DFT results

When the reaction CH3CH(CH3)OH* → CH3C(CH3)OH* + H* on Rh(111) precovered with 1.9 (Cp) per nm² (1.57 nm² cell) is calculated with r2SCAN+rVV10//rev-vdW-DF2 (remark: the same calculation in rev-vdW-DF2 missed its lab check on clean surfaces' barriers; any barrier to entering the layer is left out; the slab's lower magnetic state isn't used), the E$_{a}$,app (from the gas-phase reactant) is -0.06 eV. When Ir(CH$_{2}$CHCH$_{2}$)(CO)$_{3}$* → Ir(CH$_{2}$CHCH)(CO)$_{3}$* + H* on Ir(111) precovered with 5.6 CO/nm² (periodic surface cell of 1.61 square nanometres) is calculated with r2SCAN+rVV10//rev-vdW-DF2 (remark: the same calculation in rev-vdW-DF2 missed its lab check on clean surfaces' barriers; the barrier may be far too high, as the path may not begin at the reactant's lowest pose), the E$_{a}$,app (from the gas-phase reactant) is -3.13 eV and the change in apparent activation energy relative to the clean surface, both measured from the gas phase is 0.85 eV. We ran optB88-vdW//rev-vdW-DF2 on the dissociation of adsorbed BH$_{3}$ to adsorbed BH$_{2}$ and H on Ru(10$\bar{1}$5) with 1.8 preadsorbed acetylacetonate ligands per nm² (1.69 nm² cell, acac: acetylacetonate) (remark: the same calculation in rev-vdW-DF2 missed its lab check on clean surfaces' barriers; the barrier may be too high, as the path starts above the reactants' lowest state; any barrier to entering the layer is left out) and found that its E$_{a}$,app (from the gas-phase reactant) is -2.27 eV. When HCOOH* → HCO* + OH* on (CH$_{3}$)$_{3}$CN-precovered Mo(110) (2.9 (CH$_{3}$)$_{3}$CN/nm²) (periodic surface cell of 1.75 square nanometres) is calculated with optB88-vdW//rev-vdW-DF2 (remark: the same calculation in rev-vdW-DF2 missed its lab check on clean surfaces' barriers; any barrier to entering the layer is left out), the E$_{a}$,app (from the gas-phase reactant) is -1.02 eV.